DFT results

- anti-Ruddlesden-Popper Na4OI2(001)/rhombohedral MgCN2(01-12) junction: r2SCAN+rVV10 work of separation 0.22 J m-2, smallest cross-interface atomic separation 3.01 Å, interfacial dipole 0.26 eV
- cubic AlAs(110) on top of tetragonal AlInP2(112) [zincblende (110)], coincidence cell 4: r2SCAN+rVV10 with HSE06 band edges (remark: this method missed its lab check) valence band discontinuity ΔE_v (positive if higher in AlAs) 0.09 eV, conduction band discontinuity ΔE_c (positive if higher in AlAs) -0.12 eV
- Pbam PbZrO3(001) on P4/nmm LaOF(100): r2SCAN+rVV10 work of separation 1.31 J m-2, smallest cross-interface atomic separation 2.12 Å, interfacial dipole 1.16 eV
- TiAl(101) on BaF2(110) (fluorite structure): r2SCAN+rVV10 (remark: this method failed a lab check: a work of adhesion's change between two substrates) work of separation 0.66 J m-2, adhesion energy W_ad (capped at twice the metal's surface energy) 0.66 J m-2, equilibrium wetting angle θ_eq 133 degrees
- Fd-3m La2Zr2O7(110) on Fm-3m Al(110): r2SCAN+rVV10 (remark: this method missed its lab check) film ε_∞,zz (z along the surface normal) 4.49
- antifluorite Ir2P(111)/monoclinic Zn3Mo2O9(001) junction: r2SCAN+rVV10 (remark: this method failed a lab check: work of separation) work of separation 1.07 J m-2
- Cd0.1875Mg0.8125S0.0625Se0.9375/Hg0.625Cd0.375S0.875Te0.125 heterojunction, pseudomorphic on InP(001): HSE06 + SOC conduction band discontinuity ΔE_c (positive if higher in Hg0.625Cd0.375S0.875Te0.125) -1.585 eV, valence band discontinuity ΔE_v (positive if higher in Cd0.1875Mg0.8125S0.0625Se0.9375) -0.911 eV, calculated bandgap of Cd0.1875Mg0.8125S0.0625Se0.9375 3.044 eV, calculated bandgap of Hg0.625Cd0.375S0.875Te0.125 0.548 eV
- Ru2Si on Si(001), with segregated Ag: r2SCAN with HSE06 band edges (remark: this method failed its lab check) Φ_Bn 0.60 eV, Φ_Bp 0.52 eV
- P63/mmc Ti(0001) on R-3c IrF3(0001): r2SCAN+rVV10 (remark: this method failed a lab check: work of separation) work of separation 9.10 J m-2
- Al0.8125Ga0.1875P/AlAs0.125P0.875 on GaP(001): HSE06 + SOC conduction band discontinuity ΔE_c (positive if higher in AlAs0.125P0.875) -0.121 eV, valence band discontinuity ΔE_v (positive if higher in Al0.8125Ga0.1875P) -0.014 eV, calculated bandgap of Al0.8125Ga0.1875P 2.208 eV, calculated bandgap of AlAs0.125P0.875 2.074 eV
- cementite-type Cr3C(010)/hexagonal AcCl3(10-10) junction: r2SCAN+rVV10 (remark: this method failed a lab check: work of separation) work of separation 1.06 J m-2
- Au(001) on GeO2(100) (rutile type): r2SCAN+rVV10 (remark: this method failed a lab check: a work of adhesion's change between two substrates) work of separation 0.53 J m-2, adhesion energy W_ad (capped at twice the metal's surface energy) 0.53 J m-2, equilibrium wetting angle θ_eq 128 degrees
- cubic GaAs(110)/cubic Rb2SnCl6(110) junction: r2SCAN+rVV10 work of separation 0.36 J m-2, smallest cross-interface atomic separation 2.25 Å, interfacial dipole 0.03 eV
- Bi in place of Si at the interface of PtSi(001) on Si(001), 0.84×10¹⁴ per cm²: r2SCAN (remark: the Fermi level reaches a band edge; an idealized interface; this method failed its lab check) n-SBH shift relative to the undoped interface -0.17 eV
- cubic BaZrO3(100) (distorted by relaxation)/face-centered cubic Pd(100) junction: r2SCAN+rVV10 (remark: an idealized interface; this method failed its lab check) frozen-ion inverse interfacial capacitance -1.8 m²/F, EOT increase with ions held fixed -0.6 Å
- cubic Ir(100)/NiAs-type RhTe(10-10) junction: r2SCAN+rVV10 work of separation 2.88 J m-2, smallest cross-interface atomic separation 2.46 Å, contact potential difference 0.91 eV
- cubic Co2MnSi(110)/cubic K2Se(110) Schottky contact: r2SCAN+rVV10 with HSE06 band edges (remark: this method failed a lab check: a barrier's change between two metals on one substrate) Φ_Bn 0.85 eV, Φ_Bp 2.11 eV
- amorphous Mg0.7La0.3O1.15 on GaN: dielectric-dependent PBE0 (remark: a learned potential made the glass) calculated E_g,ins 5.375 eV
- amorphous Ba0.8Ti0.2O1.2 on GaN: r2SCAN (remark: a learned potential made the glass) insulator density 4.785 g cm⁻³, electronic contribution to the insulator's dielectric constant 3.416
- Pnma TiSi(210) on Aea2 Si2CN4(100): r2SCAN+rVV10 (remark: this method failed a lab check: work of separation) work of separation 1.37 J m-2
- monoclinic MoO2(10-1)/tetragonal AlGaAs2(100) [zincblende (110)] junction: r2SCAN+rVV10 smallest cross-interface atomic separation 1.76 Å, interfacial dipole -0.19 eV
- monoclinic Lu2SiO5(20-1) on top of orthorhombic CaBr2(010): r2SCAN+rVV10 with HSE06 band edges valence band discontinuity ΔE_v (positive if higher in Lu2SiO5) -1.00 eV, conduction band discontinuity ΔE_c (positive if higher in Lu2SiO5) -0.37 eV
- P-Ti3AlC(100)/cubic ZnGa2O4(100) Schottky contact: r2SCAN+rVV10 with HSE06 band edges (remark: this method failed a lab check: a barrier's change between two metals on one substrate) Φ_Bn -0.04 eV, Φ_Bp 4.45 eV
- hexagonal Ti2AlC(0001)/cubic PtAl(100) junction: r2SCAN+rVV10 work of separation 3.97 J m-2, smallest cross-interface atomic separation 2.48 Å, contact potential difference 0.25 eV